Computed values

transition-state theory on rev-vdW-DF2//r2SCAN+rVV10 run on bare TiN(100), reaction [C4H9S]* + GaMe3 → Me* + [C4H9S]GaMe2 (GaMe3 = trimethylgallium) at a full inhibitor layer of butanethiol (bound by BuSH → C4H9S* + ½ H2; 5.6 per nm²), less one molecule per cell,, 1.78 nm² cell, gas at 10 Pa (remark: not checked against measurements; from a constrained structure, not a true saddle; in the adsorbed product the ligand only bridges to the surface; the products lie above the transition state; the reference layer relaxed to a lower form; the top may be a constrained point on the way into the layer; with estimated vibrations) finished: base-10 logarithm of the reverse rate coefficient in s⁻¹ at 250 °C = 10.2
transition-state theory on rev-vdW-DF2//r2SCAN+rVV10 run on Ru(0001)-(2×2)-O (0.25 ML, hcp sites), reaction Ru(tmm)(CO)3 → C7H5O3Ru* + H* (by C-H scission, on the surface's metal atoms; Ru(tmm)(CO)3 = tricarbonyl(trimethylenemethane)ruthenium) at a full inhibitor layer of (dimethylamino)trimethylsilane (bound by SiMe3(NMe2) → SiC3H9* + C2H6N*; 1.1 per nm²), 1.76 nm² supercell, gas pressure 10 Pa (remark: not checked against measurements; no path to this product was searched; the inhibitors move aside, over an unknown barrier; with estimated vibrations) finished: base-10 logarithm of the reverse rate coefficient in s⁻¹ at 250 °C = 7.7
transition-state theory on rev-vdW-DF2//r2SCAN+rVV10 run on Mo(110) (clean surface), reaction Mo(CO)6 → Mo(CO)5* + CO* at a full inhibitor layer of N,N-dimethylaniline (bound by PhNMe2 → C8H10N* + ½ H2; 2.0 per nm²), 1.54 nm² supercell, gas pressure 10 Pa (remark: not checked against measurements; from a constrained structure, not a true saddle; other bonds change too; with estimated vibrations) finished: base-10 logarithm of the reverse rate coefficient in s⁻¹ at 250 °C = -6.3
transition-state theory on optB88-vdW//r2SCAN+rVV10 run on W(110), with half a layer of O in threefold hollows (2×1), reaction C3H9Si* → CH3* + C2H6Si* at a full inhibitor layer of (dimethylamino)trimethylsilane (bound by SiMe3(NMe2) → SiC3H9* + C2H6N*; 1.2 per nm²), 1.70 nm² cell (remark: r2SCAN+rVV10 missed its lab check on layers' densities and losses; the products may lie far above their lowest places; with estimated vibrations) finished: base-10 logarithm of the reverse rate coefficient in s⁻¹ at 250 °C = 2.5
transition-state theory on HSE06-D3(BJ)//r2SCAN+rVV10 run on hydroxylated (0001) face of hexagonal wurtzite ZnO with OH in bridging positions at 5.6 groups per nm², reaction O-H* + MoF6 → O-MoF5* + HF (with that O pulled off the surface in the product's settled form), 1.08 nm² supercell, gas pressure 10 Pa (remark: r2SCAN+rVV10 missed its lab check on sticking probabilities; the polar slab has an unscreened field; the saddle may be that of another motion) finished: base-10 logarithm of the reverse rate coefficient in s⁻¹ at 250 °C = 9.8, log10 of the reactive sticking probability at 250 °C = 0.0
transition-state theory on r2SCAN+rVV10 run on bare Cu(111), reaction Hf(NMe2)4 → C8H23HfN4* + H* (by C-H scission; Hf(NMe2)4 = tetrakis(dimethylamido)hafnium) at a full inhibitor layer of 1,3-diisopropylimidazol-2-ylidene (bound by IiPr → IiPr*; 1.3 per nm²), less one molecule per cell,, 1.48 nm² cell, gas at 10 Pa (remark: not checked against measurements; an unconfirmed saddle; no path to this product was searched; with estimated vibrations) finished: base-10 logarithm of the reverse rate coefficient in s⁻¹ at 250 °C = 7.2
transition-state theory on r2SCAN+rVV10 run on amorphous SiO₂ film surface with an areal OH density of 4.1/nm², reaction O-H* + SiHCl3 → O-SiHCl2* + HCl, 1.45 nm² supercell, gas pressure 10 Pa (remark: this method missed its lab check on sticking probabilities; a lower path may exist; one patch of a glass that a learned potential made; the reference surface relaxed to a lower form; the slab has a lower form) finished: base-10 logarithm of the reverse rate coefficient in s⁻¹ at 250 °C = 2.0
transition-state theory on r2SCAN+rVV10 run on F-terminated amorphous HfO₂ (6.7 F nm⁻²), reaction MoO2Cl2 → MoO2Cl* + Cl* (with one of the surface's O pulled off it and onto the Mo in the product's settled form), 1.19 nm² supercell, gas pressure 10 Pa (remark: this method missed its lab check on sticking probabilities; one patch of a glass that a learned potential made; the slab has a lower form) finished: base-10 logarithm of the reverse rate coefficient in s⁻¹ at 250 °C = 2.5
transition-state theory on ωB97M-V//r2SCAN+rVV10 run on amorphous Si₃N₄ surface with 4.3 NH₂ nm⁻² and 4.3 NH nm⁻², reaction [C2H4S2]H* + Ru(EtCp)2 → [C2H4S2]Ru(EtCp)* + EtCpH (Ru(EtCp)2 = bis(ethylcyclopentadienyl)ruthenium) at a full inhibitor layer of 1,2-ethanedithiol (bound by ethanedithiol + NH2* → C2H5S2* + NH3; 3.4 per nm²), 1.16 nm² supercell, gas pressure 10 Pa (remark: not checked against measurements; its edge-sharing tetrahedra may be unusually reactive; one patch of a glass that a learned potential made; the reference layer relaxed to a lower form; the slab has a lower form; with estimated vibrations) finished: base-10 logarithm of the reverse rate coefficient in s⁻¹ at 250 °C = 2.4, log10 of the reactive sticking probability at 250 °C = -17.3
transition-state theory on rev-vdW-DF2//r2SCAN+rVV10 run on adsorbate-free (111) surface of CoSi₂ whose outermost trilayer is Si-Co-Si, reaction HfCl4 → HfCl3* + Cl* at a full inhibitor layer of (dimethylamino)trimethylsilane (bound by SiMe3(NMe2) → SiC5H14N* + H*; 2.7 per nm²), less one molecule per cell,, 1.10 nm² supercell, gas pressure 10 Pa (remark: not checked against measurements; from a constrained structure, not a true saddle; the top may be a constrained point on the way into the layer; with estimated vibrations) finished: base-10 logarithm of the reverse rate coefficient in s⁻¹ at 250 °C = 9.3, log10(r_fwd / s⁻¹) per site at 250 °C, reverse reaction neglected = 2.9
transition-state theory on r2SCAN+rVV10 run on amorphous Al₂O₃ film surface with an areal OH density of 7.2/nm², reaction O-H* + MoO2(acac)2 → O-MoO2(acac)* + Hacac (MoO2(acac)2 = bis(acetylacetonato)dioxomolybdenum) at a full inhibitor layer of acetic acid (bound by AcOH + OH* → C2H3O2* + H2O; 5.4 per nm²), 1.11 nm² supercell, gas pressure 10 Pa (remark: not checked against measurements; one patch of a glass that a learned potential made; the inhibitors move aside, over an unknown barrier; the reference layer relaxed to a lower form; the slab has a lower form; with estimated vibrations) finished: base-10 logarithm of the reverse rate coefficient in s⁻¹ at 250 °C = 2.8, log10 of the reactive sticking probability at 250 °C = -26.0
transition-state theory on optB88-vdW//r2SCAN+rVV10 run on clean distorted cubic-phase TaN(100), reaction [C2H5O]* + HfCl4 → Cl* + [C2H5O]HfCl3 at a full inhibitor layer of ethanol (bound by EtOH → C2H5O* + ½ H2; 7.8 per nm²), less one molecule per cell,, 1.54 nm² supercell, gas pressure 10 Pa (remark: not checked against measurements; a higher saddle may lie on the way; an unconfirmed saddle; in the adsorbed product the ligand only bridges to the surface; its electronic state is in doubt; the ideal slab's distortion is peculiar to this cell; with estimated vibrations) finished: base-10 logarithm of the reverse rate coefficient in s⁻¹ at 250 °C = 6.2
transition-state theory on rev-vdW-DF2//r2SCAN+rVV10 run on native oxide of Co metal (wurtzite CoO(0001) model, 5.7 bridging OH groups per nm²), reaction C2H5O* + H2O → EtOH + OH* at a full inhibitor layer of ethanol (bound by EtOH + OH* → C2H5O* + H2O; 5.7 per nm²), 1.40 nm² supercell, gas pressure 10 Pa (remark: r2SCAN+rVV10 missed its lab check on layers' densities and losses; the reference surface relaxed to a lower form; this method nearly closes the oxide's gap) finished: base-10 logarithm of the reverse rate coefficient in s⁻¹ at 250 °C = 10.5, Ea for desorption of the gaseous product (Arrhenius, 250 °C) = 0.52 eV, log10 of the desorption rate constant of the gaseous product in s⁻¹ at 250 °C = 12.5, log10 of the reactive sticking probability at 250 °C = -3.3